KRhF6 in R-3 was studied in r2SCAN + SOC, where its mL(Rh) with the spin axis along [1 −0.01 0.52] equals 0.137 Bohr magnetons, its mL(F) with the spin axis along [1 −0.01 0.52] equals 0.015 Bohr magnetons, its mL(Rh) with the spin axis along [0.51 1 0] equals 0.137 Bohr magnetons and its mL(F) with the spin axis along [0.51 1 0] equals 0.013 Bohr magnetons. Al on Ti's site in normal spinel Mg2TiO4 in Fd-3m (in the growth that favours it most) was studied in r2SCAN with HSE06 band edges (remark: further charges may be stable), where its formation energy at the VBM for charge state 0 equals 1.76 eV.